Computed values

[DFT (r2SCAN)] BaAcNpN4 [I4mm, no. 107]: VB1–VB2 splitting = 0.00 eV